{"formula": "Al2C3N6", "sg": "R-3c", "xc": "DFT (r2SCAN)", "average phonon frequency of the Al atoms [cm-1]": 364, "average phonon frequency of the C atoms [cm-1]": 903, "average phonon frequency of the N atoms [cm-1]": 644}
{"formula": "SnCdSbP", "sg": "Cc", "case": "free holes", "xc": "HSE06 + spin-orbit coupling", "maximum power factor per unit relaxation time (PF/τ) at room temperature [×10¹⁰ W/(m K² s)]": 6.0, "maximum power factor per unit relaxation time (PF/τ) at 600 K [×10¹⁰ W/(m K² s)]": 21, "maximum power factor per unit relaxation time (PF/τ) at 900 K [×10¹⁰ W/(m K² s)]": 40}
{"formula": "TiCoY2O6", "sg": "P21/c", "case": "at 600 K", "xc": "r2SCAN+U", "wavenumber below which modes carry 50% of the heat in a polycrystal with 100 nm grains [cm-1]": 76, "wavenumber below which modes carry 90% of the heat in a polycrystal with 100 nm grains [cm-1]": 270}
{"formula": "ordered W0.75Mo0.25Se2", "sg": "P-6m2", "case": "at 300 K", "xc": "r2SCAN+rVV10", "median group velocity of heat-carrying phonons along the direction of lowest thermal conductivity [km s⁻¹]": 1.3, "median phonon scattering time for heat-carrying modes in the direction of poorest heat conduction [ps]": 190}
{"formula": "VO5P", "sg": "P4/n", "case": "at 300 K", "xc": "r2SCAN+rVV10", "lattice contribution to the thermal conductivity along a within one grain of size 100 nm [W m⁻¹ K⁻¹]": 9.0, "lattice thermal conductivity κL of an individual 100 nm crystallite along the b axis [W m⁻¹ K⁻¹]": 9.0, "intragrain lattice thermal conductivity along c for a grain size of 100 nm [W m⁻¹ K⁻¹]": 2.5}
{"formula": "Ni2MgO4", "sg": "I41/amd", "xc": "r2SCAN+U", "298 K rms displacement ⟨u_c²⟩^(1/2) of magnesium atoms [Å]": 0.070, "root mean square atomic displacement (Mg, ⊥ c, 298 K) [Å]": 0.073, "298 K rms displacement ⟨u_c²⟩^(1/2) of nickel atoms [Å]": 0.064, "root mean square atomic displacement (Ni, ⊥ c, 298 K) [Å]": 0.057, "298 K rms displacement ⟨u_c²⟩^(1/2) of oxygen atoms [Å]": 0.077, "root mean square atomic displacement (O, ⊥ c, 298 K) [Å]": 0.071}
{"formula": "TlNaCs2F6", "sg": "Fm-3m", "case": "negative charge carriers (e⁻)", "xc": "HSE06 + spin-orbit coupling", "maximum power factor per unit relaxation time (PF/τ) at room temperature [×10¹⁰ W/(m K² s)]": 3.4, "maximum power factor per unit relaxation time (PF/τ) at 600 K [×10¹⁰ W/(m K² s)]": 9.0, "maximum power factor per unit relaxation time (PF/τ) at 900 K [×10¹⁰ W/(m K² s)]": 15}
{"formula": "Cu3TaTe3Se", "sg": "R3m", "case": "holes", "xc": "r2SCAN + spin-orbit coupling", "remark": "The undoped crystal's own electrons and holes change the coefficient by 10 μV/K or more up to 10¹⁸ per cm³ at 900 K, and the second set's often at heavier doping and lower temperature too. Those values hang on the gap, and on giving electrons and holes the same relaxation time. r2SCAN usually makes a gap too narrow. HSE06 gives these bands a gap of 1.60 eV", "maximum power factor per unit relaxation time (PF/τ) at room temperature [×10¹⁰ W/(m K² s)]": 7.6, "maximum power factor per unit relaxation time (PF/τ) at 600 K [×10¹⁰ W/(m K² s)]": 24, "maximum power factor per unit relaxation time (PF/τ) at 900 K [×10¹⁰ W/(m K² s)]": 39}
{"formula": "CaSc2TiO6", "sg": "R3", "xc": "DFT (r2SCAN)", "maximum phonon wavenumber [cm-1]": 736, "frequency of the uppermost LO branch as q → 0 [cm-1]": 736, "first moment of the normalized phonon density of states [cm-1]": 363, "Debye temperature from the mean phonon frequency [K]": 697, "largest phonon DOS gap [cm-1]": 23, "zero-point energy (ZPE) [meV per atom]": 67.5}
{"formula": "cubic NiAs2", "case": "free holes", "xc": "r2SCAN + spin-orbit coupling", "remark": "The undoped crystal's own electrons and holes change the coefficient by 10 μV/K or more up to 10²¹ per cm³ at 300 K, up to 10²¹ at 600 K and up to 10²¹ at 900 K, and the second set's often at heavier doping and lower temperature too. Those values hang on the overlap, and on giving electrons and holes the same relaxation time. r2SCAN can close a real gap. HSE06 gives these bands no gap", "S at carrier concentration 1e+18 cm⁻³ and T = 600 K [μV K⁻¹]": 40, "S at carrier concentration 1e+19 cm⁻³ and T = 600 K [μV K⁻¹]": 41, "S at carrier concentration 1e+20 cm⁻³ and T = 600 K [μV K⁻¹]": 42, "S at carrier concentration 1e+21 cm⁻³ and T = 600 K [μV K⁻¹]": 48}
{"formula": "PdNb2S6", "sg": "C2/m", "case": "negative charge carriers (e⁻)", "xc": "r2SCAN + spin-orbit coupling", "remark": "The undoped crystal's own electrons and holes change the coefficient by 10 μV/K or more up to 10²¹ per cm³ at 300 K, up to 10²¹ at 600 K and up to 10²¹ at 900 K, and the second set's often at heavier doping and lower temperature too. Those values hang on the overlap, and on giving electrons and holes the same relaxation time. r2SCAN can close a real gap. HSE06 gives these bands a gap of 0.01 eV", "maximum power factor per unit relaxation time (PF/τ) at room temperature [×10¹⁰ W/(m K² s)]": 2.0, "maximum power factor per unit relaxation time (PF/τ) at 600 K [×10¹⁰ W/(m K² s)]": 2.9, "maximum power factor per unit relaxation time (PF/τ) at 900 K [×10¹⁰ W/(m K² s)]": 4.9}
{"formula": "BN", "sg": "P-6m2", "case": "at 600 K", "xc": "r2SCAN+rVV10", "lattice contribution to the thermal conductivity along a within one grain of size 100 nm [W m⁻¹ K⁻¹]": 130, "lattice thermal conductivity κL of an individual 100 nm crystallite along the b axis [W m⁻¹ K⁻¹]": 130, "intragrain lattice thermal conductivity along c for a grain size of 100 nm [W m⁻¹ K⁻¹]": 2.7}
{"formula": "Sr3SnSe4", "sg": "Pmm2", "xc": "HSE06 + spin-orbit coupling", "a-axis electrical conductivity per relaxation time σ/τ of the undoped material at 600 K [×10¹⁸ per Ω m s]": 0.00055, "a-axis electrical conductivity per relaxation time σ/τ of the undoped material at 900 K [×10¹⁸ per Ω m s]": 0.022, "conductivity-to-relaxation-time ratio (undoped, b direction, 600 K) [×10¹⁸ per Ω m s]": 3.5e-06, "conductivity-to-relaxation-time ratio (undoped, b direction, 900 K) [×10¹⁸ per Ω m s]": 0.00010, "undoped electrical conductivity over relaxation time along the c axis at 600 K [×10¹⁸ per Ω m s]": 0.00060, "undoped electrical conductivity over relaxation time along the c axis at 900 K [×10¹⁸ per Ω m s]": 0.023}
{"formula": "wurtzite MgSe", "sg": "P63mc", "case": "holes", "xc": "HSE06 + spin-orbit coupling", "S at carrier concentration 1e+18 cm⁻³ and T = 300 K [μV K⁻¹]": 551, "S at carrier concentration 1e+19 cm⁻³ and T = 300 K [μV K⁻¹]": 356, "S at carrier concentration 1e+20 cm⁻³ and T = 300 K [μV K⁻¹]": 184, "S at carrier concentration 1e+21 cm⁻³ and T = 300 K [μV K⁻¹]": 61}
{"formula": "CrZnKF6", "sg": "P-31c", "xc": "r2SCAN+U", "298 K rms displacement ⟨u_c²⟩^(1/2) of fluorine atoms [Å]": 0.148, "root mean square atomic displacement (F, ⊥ c, 298 K) [Å]": 0.130}
{"formula": "beta-HfB2O5", "case": "at 600 K", "xc": "DFT (r2SCAN)", "lattice thermal conductivity along the a axis [W m⁻¹ K⁻¹]": 6.3, "κL along b [W m⁻¹ K⁻¹]": 6.1, "lattice thermal conductivity along [001] [W m⁻¹ K⁻¹]": 6.9}